First-principles data

DFT-HSE06 run on CsRb2ScF6 (space group Fm-3m, #225) (remark: doubtful: the cell and its end members may not have kept one structure) finished: energy of mixing ΔE_mix (reference states: Cs3ScF6 and Rb3ScF6, both in space group Fm-3m) = 43.51 meV atom⁻¹